Nb2O5 (space group Pnma) (compare: structure) was studied in RPBE against the same structure relaxed again, where its ΔE (RPBE) relative to the lower-lying structure in the trial report equals -24 meV/atom.

Within RPBE against the same structure relaxed again, AgVF6 (space group C2/m) (compare: structure) is found to have a ΔE (RPBE) relative to the lower-lying structure in the trial report of 0.0 meV/atom.

Within RPBE against the same structure relaxed again, Ga$_2$NiY (space group Cmcm, No. 63) (compare: structure) is found to have a ΔE (RPBE) relative to the lower-lying structure in the trial report of -4 meV/atom.

CaMn2O4 (space group Fdd2) (compare: structure) was studied in RPBE against the same structure relaxed again, where its ΔE (RPBE) relative to the lower-lying structure in the trial report equals 7 meV/atom.